First-principles data

Au1 Bi5 Ca8 (space group I-4, no. 82), neutral calcium antisite on the bismuth site (site 2 of 2), 28-atom cell | r2SCAN+D3(BJ) | calculated HOMO-LUMO gap 0.070 eV
Sr2SbSnP (space group P-1), Cd substituting for Sb, 1 in 6 | DFT-HSE06 (remark: doubtful: the result may have an error that comes from the set-up or the analysis) | maximum local spin moment 0.107 μB
Ga1 Sc3 Zn2 (space group P4/mmm, no. 123), neutral hydrogen at an interstitial site, 24-atom cell | DFT-PBEsol | density of states N(E) averaged over approximately EF ± 0.4 eV 0.664 states/eV per atom
Cd3 S1 Se3 Zn1 (space group Amm2, no. 38), substitutional copper on the zinc site, 1 in 4 | r2SCAN+D3(BJ) | energy of substitution 1.9 eV